First-principles data

compound & space group & case & method & remark & distance between the Al-Al neighbours that the load stretches most (at 24% compressive strain) [Å] & distance between the Al-Al neighbours that the load stretches most (at 26% compressive strain) [Å] & distance between the Al-Al neighbours that the load stretches most (at 28% compressive strain) [Å] & distance between the Al-Al neighbours that the load stretches most (at 30% compressive strain) [Å] \\
\hline
PtAl$_{2}$ (platinum dialuminide) & Fm$\bar{3}$m, cubic & CaF2-type, [100] compression, all other stresses relaxed to zero & r2SCAN & past the first instability in r2SCAN & 3.235 & 3.257 & 3.281 & 3.307 \\